Calculated properties

With DFT-HSE06, we obtain for a neutral Sn-on-Pd antisite (next to 1 In, 4 Mn and 3 Sn) in Mn2Pd4InSn (space group R-3m) (32-atom cell) a D(E) averaged from about 0.4 eV below to about 0.4 eV above EF of 0.291 states/eV per atom, a spin polarization ratio near the Fermi energy of -11.47 %, a total spin moment ms of the cell of 36 μB and a highest spin magnetic moment among all atomic sites of 4.434 μB.

Calculations on the neutral H interstitial in V₂Pd (space group Fd-3m) (calculated in a cell of 24 atoms) with LAK yield a D(E) averaged from about 0.4 eV below to about 0.4 eV above EF of 0.843 states/eV per atom.

Calculations on a (100)-oriented Ag₂SnSTe₂ surface (space group Cmc2₁) (13.2 Å thick) with rev-vdW-DF2 (remark: doubtful: it includes the strain energy of another functional's geometry) yield a surface energy of 0.21 J m-2.

With PET-MAD-S 1.6 (machine-learned potential), we obtain for the neutral Si vacancy in CoAl₆Si₂ (space group P31m) (27-atom cell, μi = μi(pure element)) an E_f of 1.00 eV.

With M11, we obtain for Te substituting for Se (site 3 of 3) in Mg3Zn5S5Se3 (space group P3m1) (1 in 12) a computed largest energy gap near the Fermi level of 7.171 eV and a computed HOMO-LUMO gap of 7.171 eV.

Calculations on a (100)-oriented Y₂IrNi surface (space group P2₁/m) (15.6 Å thick) with DFT (LDA) yield a computed E_gap of 0.00 eV.

With PBEsol+D3, we obtain for NaSbSe₂ (space group C2/m) (remark: doubtful) an orientationally averaged effective hole mass (harmonic average) of 0.654 mₑ.

Calculations on the neutral O vacancy in Ca₃InO (space group Pm-3m) (35-atom cell, μi = μi(pure element)) with DFT-HSE06 (remark: doubtful: it includes the strain energy of another functional's geometry) yield an E_f of 6.23 eV.

Calculations on BaPtSi3 (space group I4mm) with DFT-PBEsol yield a D(E) averaged from about 0.4 eV below to about 0.4 eV above EF of 0.318 states/eV per atom.

Calculations on a (001)-oriented Pd₆Au₅Ag surface (space group P2/m) (6.9 Å thick) with DFT-HSE06 (remark: doubtful: it includes the strain energy of another functional's geometry) yield a surface energy of 1.07 J m-2.

Calculations on the neutral B self-interstitial in Pd₇B₃ (space group P6₃mc) (supercell size: 40 atoms, chemical potential limit: Pd-rich) with DFT-r2SCAN yield an E_f of 2.23 eV.

Calculations on N-site C (site 1 of 4) in GaAl₆N₇ (space group Imm2) (7.14% C doping) with revTPSS yield a total spin moment ms of the cell of 1 μB and a highest spin magnetic moment among all atomic sites of 0.312 μB.

With DFT-r2SCAN, we obtain for a (101)-oriented MgSc₃Ni₂ surface (space group P4/mmm) (9.1 Å thick) a mean nearest-neighbor separation of 2.690 Å, a film thickness (nucleus to nucleus) of 7.659 Å and a min. internuclear distance of 2.470 Å.

With DFT-PBEsol, we obtain for Al-site Tl (15-fold site) in Fe₃Al₂Si₃ (space group P-1) (1 in every 8 substituted) a substitutional energy of 2.61 eV.

With DFT-PBEsol, we obtain for a (100)-oriented Ru₂Ni₃Al₅ surface (space group Cmmm) (4.1 Å thick) a computed E_gap of 0.00 eV.

With HSE06+D3, we obtain for a sheet of HfSnPtSe6 (space group Cm) (2 layers) a computed minimum direct band gap of 1.815 eV.

With DFT-r2SCAN, we obtain for La2CuSn6 (space group Amm2) a computed E_gap of 0.00 eV.

Calculations on the neutral Mg vacancy (site 2 of 5) in Mg₁₅Mn (space group P-6m2) (supercell size: 48 atoms, chemical potential limit: Mg-rich) with SevenNet-l3i5 (machine-learned potential) yield an E_f of 0.61 eV.

Calculations on Sb substituting for Sn (next to 3 Ge and 1 Si) in Si2GeSn (space group P3m1) (1 in 12) with DFT-r2SCAN yield a lattice parameter a of 4.103 Å, a c-axis length of 19.98 Å, an average distance from the dopant site to its 4 nearest neighbors of 2.626 Å and a relative change in mean atomic volume of 0.224 %.

With DFT-r2SCAN, we obtain for a (010)-oriented Ti₂Nb₂CN₃ surface (space group C2/m) (6.1 Å thick) a D(E) averaged from about 0.2 eV below to about 0.2 eV above EF of 0.445 states/eV per atom.

Calculations on the neutral Al self-interstitial in CsH₄AlO₂F₄ (space group C2/c) (calculated in a cell of 24 atoms) with MS1 (remark: doubtful: differences from other cells or methods may come from unequal k-meshes, smearings or other settings) yield a highest spin magnetic moment among all atomic sites of 0.199 μB.

Calculations on SrPtNiGa₂ (space group P4/nmm) with DFT-r2SCAN yield a lattice parameter a of 4.336 Å and a c-axis length of 9.974 Å.

With DFT-r2SCAN, we obtain for the neutral As vacancy (site 1 of 5) in ordered GaP₀.₃₇₅As₀.₆₂₅ (space group R3m) (calculated in a cell of 48 atoms) (remark: doubtful) a total spin moment ms of the cell of 1 μB and a highest spin magnetic moment among all atomic sites of 0.118 μB.

Calculations on a (110)-oriented Pd₄Au₅ surface (space group I4/mmm) (12.0 Å thick) with DFT-HSE06 yield a D(E) averaged from about 0.2 eV below to about 0.2 eV above EF of 0.306 states/eV per atom.

With rev-vdW-DF2, we obtain for the (010) surface of La2PdGe2 (space group C2/m) (8.8 Å film) a computed E_gap of 0.00 eV.

With DFT-r2SCAN, we obtain for Si-site Sb (site 2 of 2) in W₂TiSi₂C₅ (space group P3m1) (1 in every 8 substituted) a D(E) averaged from about 0.4 eV below to about 0.4 eV above EF of 0.359 states/eV per atom.

With HISS, we obtain for Sb substituting for Se (site 2 of 2) in Mg2Cd2Se3Te (space group C2) (1 in 12) a computed HOMO-LUMO gap of 1.135 eV.

Calculations on Te substituting for S (site 7 of 7) in W3ReS7Se (space group P3m1) (1 in 21) with r2SCAN+rVV10 yield a substitutional energy of 1.61 eV.

Calculations on Ta₅Se₈ (space group C2/m) with DFT-PBEsol yield a D(E) averaged from about 0.4 eV below to about 0.4 eV above EF of 0.556 states/eV per atom.

Calculations on Cs₂KRhF₆ (space group Fm-3m) with DFT-PBEsol yield an enthalpy of formation of -2.40 eV/atom.

Calculations on BaPd₂AsSb (space group Fmmm) with DFT-PBEsol (remark: doubtful: it relaxed to a cell whose proportions differ from the given one's by over 8%) yield a D(E) averaged from about 0.4 eV below to about 0.4 eV above EF of 0.425 states/eV per atom.

Calculations on a (010)-oriented SrAuBiSe₃ surface (space group P2₁/m) (12.2 Å thick) with DFT-PBEsol yield an ionization energy of 5.29 eV.